Calculated properties

[HSE] CsPbCoH₆ (Cm): electron effective mass = 0.66 m_0
[GGA-PBEsol] WGe₂ (I4/mmm): atomic volume = 14.9 Å^3/atom
[PET-OMat-S (machine-learned potential)] Sc₂HfAs₃ (I4/mmm): K0 = 97 GPa
[GGA-PBEsol] ScVFe₂C (P4/mmm): enthalpy of formation = -0.16 eV/atom
[PET-OMat-S (machine-learned potential)] Co4Pt5Cd (P4/mmm): G_VRH = 75.26 GPa, aggregate Young's modulus Y (VRH) = 197.3 GPa, elastic tensor component C11 = 325.0 GPa, elastic tensor component C12 = 73.77 GPa, elastic tensor component C13 = 133.3 GPa, elastic tensor component C33 = 234.2 GPa
[GGA-PBEsol] Co₂Al₃ (I4/mmm): total magnetic moment per atom = 0.20 μ_B/atom
[LDA] Y₈Fe (P6̄2m): total magnetic moment per atom = 0.08 μ_B/atom
[WC] Hf₃Sn (P6₃/mmc): mean density of states in a window of roughly ±0.2 eV centred on EF = 0.704 states/eV per atom
[SOGGA] HfN (P6̄2m), +3% biaxial strain in the (0001) plane, other dimensions held: mean density of states in a window of roughly ±0.2 eV centred on EF = 0.656 states/eV per atom, strain energy per atom = 36.73 meV atom⁻¹, average in-plane stress (tensile positive) = 15.10 GPa
[WC] TaAg3 (Pm-3m): calculated band gap = 0.00 eV
[r2SCAN+rVV10] Li₂MoTe₄ (I4̄2m), at 3 GPa: atomic volume = 28.1 Å^3/atom
[TM] Ag₂CoI₄ (P4̄2m), spins parallel: total magnetic moment per atom = 0.43 μ_B/atom